{"formula": "3C-SiC (F-43m) with As on 0.926% of the Si sites (4.5×10²⁰ cm⁻³)", "case": "periodic array of neutral dopants, at the undoped r2SCAN lattice, no spin-orbit coupling", "xc": "TASK on r²SCAN geometries", "remark": "the same calculation in HSE06 missed its lab check", "calculated ΔEg (undoped host, same electron density, jellium background) [eV]": -0.014, "optical mass m_opt with the donors replaced by host atoms and jellium at the same free-electron count [mₑ]": 0.308, "intraband plasma frequency of the pure host at equal electron doping with a homogeneous neutralizing background [eV]": 1.42}
{"formula": "AlCl3 adsorbed on the α-cristobalite SiO2 (101) surface with 2.4 OSiMe3 nm⁻² and 2.4 OH nm⁻²", "case": "adsorbed as the whole molecule, 0.61 per square nanometre", "xc": "HSE06-D3//r²SCAN+rVV10", "remark": "not checked against measurements; distant slab atoms move, so it may depend on the cell's size; one of several forms of this termination; counts from the monomer, though the vapour can be largely dimers", "binding energy to the surface (negative if bound) [eV]": -1.65}
{"formula": "aqueous etch step in which acetic acid breaks the Ge-O bond of the GeO2 model cluster Ge(OH)3-OGe(OH)3", "case": "associative attack at 1 molar etchant, with 3 more water molecules included explicitly", "xc": "PBE0-D3(BJ)/SMD//B3LYP-D4", "remark": "this method missed its lab check", "relative free energy of the product complex (PC) at 25 °C, with the sum of the isolated reactants set to zero [kJ mol⁻¹]": 24.4}
{"formula": "non-crystalline HfO2 with 6.7 surface OH groups per square nanometer", "case": "reaction OH* + MeSO3H → O3SMe* + H2O (MeSO3H = methanesulfonic acid), cell footprint 1.19 nm², gas pressure set to 10 Pa", "xc": "transition-state theory on HSE06-D3(BJ)//r²SCAN+rVV10", "remark": "r2SCAN+rVV10 missed its lab check on sticking probabilities; no saddle was found; one patch of a glass that a learned potential made; other bonds change too; with estimated vibrations", "log10 of net reaction events per site per second at 150 °C, disregarding competing reactions": 4.4, "log10 of net reaction events per site per second at 250 °C, disregarding competing reactions": 4.4, "log10 of net reaction events per site per second at 350 °C, disregarding competing reactions": 4.1, "log10 of net reaction events per site per second at 450 °C, disregarding competing reactions": 3.9}
{"formula": "Os", "sg": "P6_3/mmc", "case": "freestanding 0.71 nm (10-10) film, 6 atomic planes, top and bottom Os-terminated and truncated 0.79 Å above the next plane, [0001] transport at 300 K", "xc": "RPBE on rescaled r²SCAN geometries", "remark": "not checked against measurements; functionals differ widely on its moments", "ballistic electrical conductance per unit width with a rigid -0.2 eV shift of the Fermi level [G₀/nm]": 10.9, "ballistic electrical conductance per unit width with a rigid -0.1 eV shift of the Fermi level [G₀/nm]": 12.1, "ballistic electrical conductance per unit width with a rigid +0.1 eV shift of the Fermi level [G₀/nm]": 11.4, "ballistic electrical conductance per unit width with a rigid +0.2 eV shift of the Fermi level [G₀/nm]": 10.6}
{"formula": "substitutional F at the O site in a-InGaZnO with In:Ga:Zn = 4:1:1", "case": "at an O site with original In–O bond lengths of 2.07, 2.10 and 2.23 Å, EF at the CBM, referenced to ½F2 and ½O2", "xc": "HSE06 hybrid DFT", "remark": "a learned potential made the glass; not checked against measurements; one site in one model", "E_f (q = +1) [eV]": -1.75}
{"formula": "substitutional Ti on one Si site 1.9 Å below the Si-terminated TaSi2(10-12) surface", "xc": "RPBE on rescaled rev-vdW-DF2 geometries", "remark": "the same calculation in rev-vdW-DF2 missed its lab check on pure metals", "substitution energy of Ti for Si relative to bulk Ti and bulk Si [eV]": 1.02, "seg. energy (ref. like site at depth 4.2 Å, negative favors this site) [eV]": 0.07}
{"formula": "*RhH(PF3) → *Rh(PF3) + *H over Rh(111)", "xc": "harmonic transition-state theory on optB88-vdW//rev-vdW-DF2", "remark": "the same calculation in rev-vdW-DF2 missed its lab check on barriers; a ligand is bound by another atom than usual", "log10 of the forward rate constant in s⁻¹ at 200 °C": 11.3, "log10 of the forward rate constant in s⁻¹ at 300 °C": 11.7, "log10 of the forward rate constant in s⁻¹ at 400 °C": 12.0}
{"formula": "*CC(O)CO → *CC(C)O + *O over Mo(111)", "xc": "optB88-vdW//rev-vdW-DF2", "remark": "the same calculation in rev-vdW-DF2 missed its lab check", "activation energy (Ea) relative to the adsorbed reactant state [eV]": 0.81}
{"formula": "H3O⁺-assisted Ge–Si bond oxidation by H2O2 in aqueous solution for the GeH2(SiH3)-SiH3 cluster model of SiGe", "case": "3 additional explicit water molecules, 1 M preassociated etchant, single-step oxidation", "xc": "ωB97M-V/SMD//B3LYP-D4", "remark": "this method missed its lab check; probably too high, as this functional overestimates saddles with a long O-O bond; ωB97M-V's barriers for Ge and SiGe are far above those from measured etch rates", "gas-phase ΔEel part of the activation Gibbs energy at 25 °C [kJ mol⁻¹]": 57.5, "continuum solvation correction ΔΔG_solv to the free-energy barrier at 25 °C [kJ mol⁻¹]": 42.5, "ZPE contribution to ΔG‡ at 25 °C [kJ mol⁻¹]": -4.4, "thermal enthalpy correction to ΔG‡ (excluding ZPE) at 25 °C [kJ mol⁻¹]": 2.3, "−TΔS contribution to ΔG‡ at 25 °C [kJ mol⁻¹]": 45.8}
{"formula": "fluorinated wurtzite-phase ZnO(10-10) in a rearranged configuration carrying F, with O atoms replaced at an areal density of 1.5 nm⁻², each by 2 F", "case": "1.34 nm² surface cell", "xc": "r²SCAN+rVV10", "remark": "a rebuilt layer, which a real surface needn't reach; from a provisional projection", "avg. F-Zn ICOHP (added F bonded to 3 Zn, ≥1 of them over 0.6 Å above it) [eV]": -1.10, "mean F–Zn bond index ICOBI for added F located more than 0.6 Å below the topmost of its 3 bonded Zn": 0.11}
{"formula": "TiO2 in its rutile form", "case": "(100) film strained 25% of the way to the lattice of WO2, space group Pnnm, the ideal rutile cell's axes, single domain at 0 K and fixed strain", "xc": "r²SCAN+rVV10 with PBEsol's Born charges and ε∞", "remark": "this method missed its lab check; undoped rutile TiO2 comes out much too soft", "out-of-plane differential permittivity averaged over fields from −1 to +1 MV/cm": 176, "field-induced polarization perpendicular to the film at 1 MV/cm [μC cm⁻²]": 15.53, "stored energy density U (E = 1 MV/cm, out of plane) [J/cm³]": 7.29}
{"formula": "Si(001)/Si2N2O interface", "case": "Si dangling bond (backed by three Si, a centre of the Pb family) near the interface, 0.8 Å into the Si from interface 1, total charge 0, reaction: Si• + H2 → Si-H + H", "xc": "RPBE", "remark": "one path at one site in one model; the released atom ends up bonded, not free; an end point may not be fully relaxed; more than one step, with one saddle converged; the same calculation in HSE06 missed its lab check", "ΔETS vs. DB⁰ + H2(g) [eV]": 1.82}
{"formula": "Hf0.5Zr0.5O2:Sm (18.8 cat%) in the monoclinic P21/c phase with compensating V_O on 4.69% of sites", "case": "no applied stress, one SQS realization with cell contents Hf13Zr13Sm6O61", "xc": "DFT (PBEsol)", "remark": "not checked against measurements", "average ion-clamped dielectric constant ε∞": 4.94}
{"formula": "gaseous TiEt", "xc": "ωB97M(2)//PBE0-D3(BJ)", "remark": "a ground state's spin is unsure", "energy of the doublet relative to the quartet [kJ/mol]": 24.2}
{"formula": "an O vacancy holding one H in amorphous In-Zn oxide (In:Zn = 1:3)", "case": "mean over 4 sites with 2 In + 2 Zn around the site, Fermi level at the conduction band minimum, against ½O2 and ½H2", "xc": "HSE06 hybrid DFT", "remark": "a learned potential made the glass; not checked against measurements; some of its traps are shallow in r2SCAN, and may ionise in a larger cell", "E_f (q = -1) [eV]": 5.08}
{"formula": "SiH adsorbed on the Co (0001) facet", "xc": "RPBE//rev-vdW-DF2", "remark": "the same calculation in rev-vdW-DF2 missed its lab check", "E_form using SiH4 gas and H2 gas as references [eV]": -0.52}
{"formula": "bare C54-phase TiSi2(001)", "case": "N atom (bonded to C and N, and to Ti of the surface) of intact adsorbed benzotriazole, θ = 0.64 nm⁻²", "xc": "r²SCAN+rVV10", "remark": "the thin slab distorts; the surface is metastable, as it has a lower form", "bond distance R(N–C) [Å]": 1.39, "d(N–N) [Å]": 1.40, "d(N–Ti_surf) [Å]": 2.16, "height along the surface normal, measured from the adsorbate-free slab's topmost heavy atom [Å]": 1.7}
{"formula": "bare W(110)", "case": "B atom (bonded to 4 H and B, and to 2 W of the surface) of intact adsorbed B2H6, coverage 0.88 per nm²", "xc": "RPBE ΔSCF on r²SCAN+rVV10 geometries", "remark": "its lab check passed, but had no case like this; partly dissociated, with a bond stretched by over 18%; at best metastable, as a reacted form is lower", "B 1s core-level binding energy relative to EF (calibrated against one experimental peak) [eV]": 190.71}
{"formula": "fully H-covered Si(111) surface (one terminal H per first-layer Si)", "case": "band of the Si-H stretch of SiH bonded to three Si (the higher in wavenumber of 2 such; 2 modes per cell) at the reacting site after the step Si-H* + Hf(NEtMe)4 → Si-Hf(NEtMe)3* + HNEtMe, cell area 1.2 nm²", "xc": "rev-vdW-DF2", "remark": "the product may have lower forms", "mean bond length ⟨r⟩ of the stretching bonds [Å]": 1.503}
{"formula": "entrance complex for the SiH2N(CH3)2 + HCl abstraction channel of the gas-phase Cl + SiH3N(CH3)2 reaction", "case": "multiplicity: doublet", "xc": "r²SCAN-D4//ωB97X-D3(BJ)", "remark": "not checked against measurements", "enthalpy relative to the separated reactants at 298 K [kJ mol⁻¹]": -111.7}
{"formula": "H atom loss from gaseous BHBr to form BBr", "xc": "ωB97M-V//ωB97X-D3(BJ)", "remark": "not checked against measurements", "0 K bond dissociation energy [eV]": 2.68}
{"formula": "clean Cu(111)", "case": "surface Cu atom (bonded to 9 Cu, and to O of the adsorbate; 0.1 Å above the adsorbate-free surface's top heavy atom; one of 2 alike) beside intact adsorbed NO2, θ = 1.14 nm⁻²", "xc": "r²SCAN on r²SCAN+rVV10 geometries", "atoms-in-molecules (AIM) charge on Cu in the ground state [e]": 0.19, "final-state Bader charge of Cu, including the core-hole charge [e]": 0.68}
{"formula": "amorphous InZnO_x (In/Zn = 5/1)", "case": "O atom (bonded to 4 In; 3.40 Å from the defect) at an O vacancy holding one H (charge +1; as H on metal; the missing O was bonded to 4 In; nearest metals In at 2.2 Å, In at 2.3 Å, In at 2.5 Å, In at 2.7 Å and Zn at 2.9 Å)", "xc": "r2SCAN meta-GGA", "remark": "not checked against measurements; a learned potential made the glass; without the cell's charged background, about 0.2 eV higher per unit of positive charge; with the core hole its sign may differ", "O 1s binding energy shift without final-state effects, relative to the O average in the defect-free film [eV]": -0.01, "O 1s binding energy shift in the initial-state approximation, relative to the same atom without the defect [eV]": -0.07}
{"formula": "orthorhombic antipolar ZrO2 (space group No. 61, Pbca) containing cerium on 6.25% of its cation sites", "case": "no applied stress, one SQS realization with cell contents Zr30Ce2O64", "xc": "r²SCAN+rVV10", "min(apc, bpc, cpc) [Å]": 5.061, "intermediate pseudocubic lattice parameter [Å]": 5.110, "longest pseudocubic lattice parameter [Å]": 5.277}
{"formula": "Bi_P in free-standing monolayer phosphorene", "xc": "rev-vdW-DF2", "remark": "not checked against measurements", "formation energy when neutral (from solid Bi and black P) [eV]": 0.55, "formation energy when neutral (with P from the monolayer itself and the rest from the elements) [eV]": 0.65}
{"formula": "HCl adsorbed on the clean TiC(100) surface", "case": "coverage 0.82 per nm², reacted: split into Cl (on Ti) and H (on C), 1 Cl-H bond opened", "xc": "r²SCAN+rVV10", "nonlocal dispersion contribution to the adsorption energy [eV]": -0.14}
{"formula": "bare amorphous InGaZnO4 substrate", "case": "Al atom (in CH3Al; bonded to C, and to 2 O of the surface) of the adsorbed product of the step AlMe2* → AlMe* + Me* (earlier: AlMe3 monomer dissociates at its bond to Me), θ = 0.86 nm⁻²", "xc": "r²SCAN on r²SCAN+rVV10 geometries", "remark": "one small patch, and a learned potential made the glass; the product may have lower forms", "atoms-in-molecules (AIM) charge on Al in the ground state [e]": 2.35, "final-state Bader charge of Al, including the core-hole charge [e]": 2.59, "adsorbate Bader electron gain in the core-hole state (overstates charge transfer)": 0.39}
{"formula": "gas-phase dissociative ionization e⁻ + AlH(OEt) → AlH + OEt⁺ (rearranged) + 2 e⁻", "xc": "r²SCAN-D4//ωB97X-D3(BJ)", "remark": "not checked against measurements", "Eth (thermochemical, 0 K) [eV]": 9.98}
{"formula": "gas-phase dissociative ionization e⁻ + InH(OMe)2 → InH(OMe)⁺ + OCH3 + 2 e⁻", "xc": "r²SCAN-D4//ωB97X-D3(BJ)", "remark": "not checked against measurements", "Eth (thermochemical, 0 K) [eV]": 9.94}
{"formula": "the gas-phase dissociation Pd(allyl)2⁺ → Pd(allyl)⁺ + allyl", "xc": "ωB97M-V//ωB97X-D3(BJ)", "remark": "not checked against measurements", "dissociation energy D_0 [eV]": 1.85}
{"formula": "LiPd", "sg": "P-6m2", "xc": "r²SCAN with spin–orbit coupling + Boltzmann transport", "remark": "the same calculation in r2SCAN missed its lab check", "electron-phonon resistivity at 295 K along [100] [micro-ohm cm]": 2.31, "phonon-limited electrical resistivity along c at 295 K [micro-ohm cm]": 9.64, "average electrical resistivity over crystal directions at 295 K, phonon scattering only [micro-ohm cm]": 3.09}